## (10-12) Hf5Te3 surface (space group #193)
DFT (r2SCAN) results
remark: perhaps lowered by a distortion
surface energy: 0.4 J/m²

## Ge3Te5 (space group P-3m1), (10-10) surface
DFT (r2SCAN) results
surface energy: 0.1 J/m²

## (01-12) kagome Fe3Sn2 surface
DFT (r2SCAN) results
remark: perhaps lowered by a distortion
surface energy: 1.1 J/m²

## (10-11) ThZr2 surface (space group #191)
r2SCAN+rVV10 results
surface energy: 1.7 J/m²

## (10-10) Ga2(CN2)3 surface (space group #167)
DFT (r2SCAN) results
surface energy: 0.5 J/m²

## (10-14) Ba4Zn4Ge19 surface (space group #161)
DFT (r2SCAN) results
remark: may be polar
surface energy: 0.8 J/m²

## (03-1) ordered Ga0.5Al1.5Te3 surface (space group #1)
r2SCAN+rVV10 results
surface energy: 0.5 J/m²

## (100) Bi12AuTa3O28 surface (space group #1)
DFT (r2SCAN) results
surface energy: 0.6 J/m²

## (21-34) Y3InO6 surface (space group #148)
DFT (r2SCAN) results
surface energy: 1.3 J/m²

## (102) VReSi4 surface (space group #11)
DFT (r2SCAN) results
surface energy: 2.1 J/m²

## (010) Gd7GaNbV7O32 surface (space group #8)
DFT (r2SCAN) results
surface energy: 0.6 J/m²

## (110) Hg2CdTeSe2 surface (space group #36)
r2SCAN+rVV10 results
surface energy: 0.3 J/m²

## (10-12) LaSc7Au8Ge8 surface (space group #156)
DFT (r2SCAN) results
surface energy: 1.2 J/m²

## (10-17) Ni4Al3Si5 surface (space group #160), without spin polarization
DFT (r2SCAN) results
surface energy: 1.7 J/m²

## (001) CuBS2 surface (space group #14)
r2SCAN+rVV10 results
surface energy: 0.2 J/m²

## (101) Zr4BN surface (space group #91)
DFT (r2SCAN) results
surface energy: 2.1 J/m²

## PrOs2 (space group P63/mmc), (10-11) surface
r2SCAN+rVV10 results
surface energy: 2.1 J/m²

## LiAl2TaO6 (space group R3), (2-1-16) surface
DFT (r2SCAN) results
surface energy: 1.7 J/m²

## VRu3Ir2 (space group Cmcm), (110) surface
DFT (r2SCAN) results
surface energy: 3.0 J/m²

## NaBaHfSbO6 (space group P42/mmc), (114) surface
DFT (r2SCAN) results
surface energy: 1.9 J/m²

## BiO2 (space group C2/c), (20-1) surface
DFT (r2SCAN) results
surface energy: 0.9 J/m²

## Cs3AsS4 (space group Pnma), (010) surface
r2SCAN+rVV10 results
surface energy: 0.3 J/m²

## (101) AgCuZnGeS4 surface (space group #82)
DFT (r2SCAN) results
remark: may be polar
surface energy: 0.5 J/m²

## (010) LiZn2Be2AlS6 surface (space group #33)
DFT (r2SCAN) results
remark: perhaps lowered by a distortion
surface energy: 0.5 J/m²

## CrTa12O33 (space group C2), (20-1) surface, no spin
DFT (r2SCAN) results
remark: may be polar
surface energy: 1.2 J/m²

## (211) Sc2InGe2 surface (space group #127)
DFT (r2SCAN) results
surface energy: 0.8 J/m²

## iridarsenite (IrAs2), (100) surface plane
DFT (r2SCAN) results
surface energy: 1.2 J/m²

## Mo2N (space group P63/mmc), (10-10) surface
DFT (r2SCAN) results
surface energy: 2.9 J/m²

## (100) LiHTeO4 surface (space group #7)
r2SCAN+D4 results
remark: may be polar
surface energy: 0.6 J/m²

## (100) Ca6Cd2As2S5 surface (space group #65)
DFT (r2SCAN) results
surface energy: 0.5 J/m²

## (CS2)(S12) (space group R-3m), (02-21) surface
r2SCAN+rVV10 results
surface energy: 0.2 J/m²

## (10-2) Ca2Zr3O8 surface (space group #2)
DFT (r2SCAN) results
surface energy: 1.0 J/m²